## bare anatase TiO2(101), surface Ti atom (bonded to 5 O, and to O of the adsorbate; 0.9 Å below the adsorbate-free surface's top heavy atom; one of 2 alike) beside intact adsorbed Mo(CO)6, coverage 0.86 per nm²
r2SCAN ΔSCF on r2SCAN+rVV10 geometries results
remark: its lab check passed, but had no case like this; its calibration, in a metal, may not carry over; less sure, as electrons probably drifted into a level that the hole pulls down; less sure for a transition metal in a compound
binding energy E_b of the titanium 2p3/2 level with respect to the vacuum level of the surface without adsorbates (calibrated to one measured line): 463.26 eV